Calculated properties

- ordered LiMg₀.₅Cd₀.₅P (I4̄2d): DFT (r2SCAN) bulk modulus 58 GPa